Simulation summary

- SrPt6B4 (space group P-3m1, #164): r2SCAN relative area of the {0001} form in the equilibrium morphology 5.1 %
- Ta3Se4 (space group P63/m): r²SCAN+rVV10 relative area of the {0001} form in the equilibrium morphology 0.0 %